Mg17InAl11 (Cm) was studied in r²SCAN, where its ρλ along the worst axis equals 19.1 ×10⁻¹⁶ Ω m².
Within r2SCAN+U, zinc scandium vanadium oxide (ZnScVO4) (#12) is found to have a m_h* at 22° from [101] of 4.0 m_e, a m_h* at 13° from [10−1] of 9.9 m_e and a hole effective mass along b of 12 m_e.
Within r2SCAN+U+rVV10, silver molybdenum chloride (AgMoCl4) (#15) is found to have an in-plane electron mass of 4.5 m_e, a density-of-states mass of conduction electrons of 3.5 m_e, an effective density of states for electrons at T = 300 K of 1.6e+20 cm^-3, a ΔE to next CB (same spin) of 0.02 eV, a m_h of 3.9 m_e and an in-plane hole effective mass of 4.1 m_e.
Within r²SCAN, the Ti-Au-Zn compound TiAuZn (#194) is found to have a plasma frequency of 2.68 eV, an rms band velocity at the Fermi level of 3.01 ×10⁵ m/s, a ρ·λ of 22.3 ×10⁻¹⁶ Ω m², a minimum plasma frequency of 2.66 eV, a maximum plasma energy ħω_p of 2.69 eV and a best-axis ρλ of 21.5 ×10⁻¹⁶ Ω m².
Within r²SCAN, the Ca-Ni-Pd compound Ca3NiPd (#11) is found to have a real dielectric function ε_1(633 nm) of -7.5 and an imaginary relative permittivity (2nk) at 633 nm of 12.
the Sr-Ag-In compound Sr2Ag3In (#8) was studied in r²SCAN, where its single-crystal elastic constant C44 equals 15.4 GPa, its single-crystal elastic constant C55 equals 14.6 GPa, its single-crystal elastic constant C66 equals 16.9 GPa, its single-crystal elastic constant C15 equals 4.1 GPa, its single-crystal elastic constant C25 equals 8.6 GPa and its single-crystal elastic constant C35 equals -0.5 GPa.
Within r²SCAN, europium bismuth vanadium oxide (Eu2BiVO6) (#36) is found to have a Eu spin moment magnitude (with SOC) of 6.50 Bohr magnetons, a V spin moment magnitude (with SOC) of 0.37 Bohr magnetons and a total spin magnetic moment with spin-orbit coupling of 13.95 μB per formula unit.
Within r2SCAN+rVV10, C6H8MnN10O2 (#41) is found to have a highest spin moment in any atom-centred sphere of 4.16 Bohr magnetons, an average spin splitting within 1 eV below the valence band maximum of 0.000 eV, a mean spin-splitting energy over the first 1 eV of the unoccupied bands of 0.012 eV and a ΔE (lowest non-altermagnetic order minus lowest altermagnetic order) of 0.0 meV per magnetic atom.
MnCu6Al (P-6m2) was studied in r²SCAN, where its nearest-neighbour Cu–Cu distance equals 2.54 Å, its distance between the nearest copper and aluminum atoms equals 2.58 Å and its distance between the nearest manganese and copper atoms equals 2.58 Å.
Within r²SCAN, zinc platinum oxide (ZnPt2O6) (#162) is found to have a modulus of elasticity in shear of 53.8 GPa, an E-modulus of 145 GPa, a Poisson's ratio (μ) of 0.35, a theoretical density of 9.29 g/cm3, a bulk modulus −V(∂P/∂V) of 144 GPa and a universal elastic anisotropy index of 1.7.
iron vanadium oxide (FeV2O6) (#14) was studied in r2SCAN+U, where its hull distance equals 25 meV per atom and its theoretical density equals 4.72 g/cm3.
Within r²SCAN, strontium yttrium fluoride (SrY2F8) (#123) is found to have a ratio of bulk modulus to shear modulus of 1.80, a speed of sound (longitudinal) of 5.55 km s⁻¹, a transverse acoustic velocity of 3.14 km s⁻¹, an average sound speed v_avg of 3.49 km s⁻¹, a T_Debye of 417 K and a κ_ph,min of 1.1 W/mK.
Within r²SCAN, the Y-Pd-Ag compound Y3Pd2Ag2 (#65) is found to have a real dielectric function ε_1(633 nm) of -3.8 and an imaginary relative permittivity (2nk) at 633 nm of 11.
Within r²SCAN, Sr3Ni2Ga3 (C2/m) is found to have a modulus of elasticity in shear of 23.8 GPa, an E-modulus of 60.0 GPa, a Poisson's ratio (μ) of 0.26, a theoretical density of 5.03 g/cm3, a bulk modulus −V(∂P/∂V) of 41.0 GPa and a universal elastic anisotropy index of 0.86.
the Sc-Rh-In compound Sc2Rh2In (#71) was studied in r²SCAN, where its real dielectric function ε_1(633 nm) equals 9.3 and its imaginary relative permittivity (2nk) at 633 nm equals 16.
Within r2SCAN+rVV10 shifted to the HSE06 gap, lanthanum yttrium telluride (LaYTe3) (#62) is found to have a refractive index extrapolated to infinite wavelength of 3.19, an electronic dielectric constant of 10.2, a refractive index at 589 nm of 3.71, a static electronic birefringence of 0.054, a 589 nm birefringence of 0.080 and a threshold energy for direct absorption of 1 per micrometer of 1.14 eV.
Ce2 N2 Pu1 Se2 (#12) was studied in r²SCAN, where its magnetic moment at the Ce site equals 0.80 Bohr magnetons, its magnetic moment at the Pu site equals 3.74 Bohr magnetons, its magnetic moment at the N site equals -0.14 Bohr magnetons and its magnetic moment at the Se site equals -0.05 Bohr magnetons.
The 121Sb Mössbauer spectrum of C10H14Cl6S2Sb2 (#14) was studied in r2SCAN+rVV10, where its antimony isomer shift referenced to InSb equals -7.06 mm/s, its signed quadrupole coupling constant (QCC) of Sb equals 8.04 mm/s, its EFG V_zz (Sb) equals -18.3 ×10²¹ V/m² and its EFG asymmetry parameter η at the Sb site equals 0.49.
In1 O6 Ra1 Sb1 Sr1 (#216) was studied in r²SCAN, where its volume equals 14.2 A^3/atom.
Within r²SCAN, the Sr-La-Cu compound SrLaCu10 (#47) is found to have a real dielectric function ε_1(633 nm) of -7.6 and an imaginary relative permittivity (2nk) at 633 nm of 8.9.
Within r²SCAN, the Sr-Pd-Pt compound Sr6PdPt (#148) is found to have a formation energy per atom of -0.46 eV/atom.
Within r²SCAN, palladium gallium germanide (Pd8Ga2Ge) (#12) is found to have a distance between the nearest palladium and gallium atoms of 2.45 Å and a distance between the nearest palladium and germanium atoms of 2.46 Å.
Within r²SCAN, Sc2MgMo (Pmmm) is found to have a volume scaling exponent of the magnetic moment of 1.90 and a bulk modulus −V(∂P/∂V) of 60.6 GPa.
Within r2SCAN+rVV10, Li2 Rb1 S4 Sb1 (#121) is found to have an EFG V_zz (S) of 19.3 ×10²¹ V/m², an EFG asymmetry parameter η at the S site of 0.21, a magnitude of the S quadrupole coupling constant of 32.4 MHz and a highest NQR transition frequency for S of 16.3 MHz.